Simulation summary

According to r2SCAN+U with independent particles and HSE06's gap, at long wavelengths, Ca5Fe3O8 (No. 22) (gap: HSE06, wavelength: 589, thickness: 500) has a n(0) (IPA) of 1.96 and a static birefringence Δn (IPA) of 0.014.
At the r2SCAN+U with independent particles and r2SCAN+U's gap, at long wavelengths level, Sr5Mn5O13 (No. 83) (gap: own, wavelength: 589, thickness: 500) shows a n(0) (IPA) of 2.79 and a static birefringence Δn (IPA) of 0.496.
At the r2SCAN+rVV10 with independent particles and HSE06's gap, at long wavelengths level, Tl2PdI4Br2 (Pc) (gap: HSE06, wavelength: 589, thickness: 500) shows a n(0) (IPA) of 3.26 and a static birefringence Δn (IPA) of 0.214.
At the r2SCAN+rVV10 with independent particles and HSE06's gap, at long wavelengths level, β-ZrNCl (gap: HSE06, wavelength: 589, thickness: 500) shows a n(0) (IPA) of 2.31 and a static birefringence Δn (IPA) of 0.117.
At the r2SCAN+rVV10 with independent particles and HSE06's gap, at long wavelengths level, K2NiI6 (No. 128) (gap: HSE06, wavelength: 589, thickness: 500) shows a n(0) (IPA) of 3.50 and a static birefringence Δn (IPA) of 0.746.
According to r2SCAN with independent particles and G0W0's gap, at long wavelengths, Ca3In2As4 (No. 58) (gap: G0W0, wavelength: 589, thickness: 500) has a n(0) (IPA) of 3.13 and a static birefringence Δn (IPA) of 0.110.
At the r2SCAN with independent particles and HSE06's gap, at long wavelengths level, Rb2CaH4 (No. 139) (gap: HSE06, wavelength: 589, thickness: 500) shows a n(0) (IPA) of 1.64 and a static birefringence Δn (IPA) of 0.002.
At the r2SCAN+D4 with independent particles and HSE06's gap, at long wavelengths level, LiH2PO4·H2O (No. 1) (gap: HSE06, wavelength: 589, thickness: 500) shows a n(0) (IPA) of 1.52 and a static birefringence Δn (IPA) of 0.061.
According to r2SCAN+rVV10 with independent particles and HSE06's gap, at long wavelengths, Bi4Se3S3 (P21/m) (gap: HSE06, wavelength: 589, thickness: 500) has a n(0) (IPA) of 3.68 and a static birefringence Δn (IPA) of 0.358.
According to r2SCAN with independent particles and HSE06's gap, at long wavelengths, TeO3 (R-3c) (gap: HSE06, wavelength: 589, thickness: 500) has a n(0) (IPA) of 2.07 and a static birefringence Δn (IPA) of 0.023.
According to r2SCAN with independent particles and HSE06's gap, at long wavelengths, RbNaCu6S4 (No. 2) (gap: HSE06, wavelength: 589, thickness: 500) has a n(0) (IPA) of 2.63 and a static birefringence Δn (IPA) of 0.219.
At the r2SCAN with independent particles and HSE06's gap, at long wavelengths level, LaCuS2 (No. 14) (gap: HSE06, wavelength: 589, thickness: 500) shows a n(0) (IPA) of 2.76 and a static birefringence Δn (IPA) of 0.099.
According to r2SCAN with independent particles and HSE06's gap, at long wavelengths, BaAlF5 (P212121) (gap: HSE06, wavelength: 589, thickness: 500) has a n(0) (IPA) of 1.47 and a static birefringence Δn (IPA) of 0.009.